Simulation summary

Task: estimate the B3LYP-D4/C-PCM result for the first transition state for cleavage of the In–P bond in the InP cluster model In(OH)2(H2O)-PH2 by OH⁻ in aqueous solution (4 further explicit waters, etchant at 1 mol/L, hydrolysis; at this point: In-P breaks).
Answer: In-P distance (bond to the leaving group) 3.640 Å and magnitude of the imaginary frequency 58 cm-1